First-principles data

half-Heusler HfRuSb, (110)-oriented surface, slab thickness = 4.4 Å; DFT-PBEsol; specific surface energy 1.62 J/m2
Hf4 Ru1 Zn3 (P4/mmm), (110)-oriented surface, slab thickness = 11.5 Å; hybrid DFT (HSE06); DOS near E_F (about ±0.2 eV) 0.553 states/eV per atom
Rh4 Sc4 Y5 (I4/m); vdW-DF3-opt2; computed energy band gap 0.00 eV
RhClI2, Se substituting for I in a sheet, 1 in 16; DFT (r2SCAN); E_vac − E_CBM 5.18 eV
Ce1 Li3 Sb2 (P-3m1), (10-10)-oriented surface, slab thickness = 15.7 Å; hybrid DFT (HSE06); E_vac − E_CBM 3.65 eV
Mg1 Rh6 W1 (P4/mmm), molybdenum-on-tungsten substitution, 1-in-4 replacement; r2SCAN+SOC; DOS near E_F (about ±0.4 eV) 0.800 states/eV per atom
Ag1 Ce1 Si2 (Cmcm), (001)-oriented surface, slab thickness = 8.3 Å; DFT (r2SCAN); vacuum work function 3.83 eV
O5 Sb1 Ta1 (Pmc21); WC (remark: doubtful: it includes the strain energy of another functional's geometry); formation energy per atom -2.02 eV per atom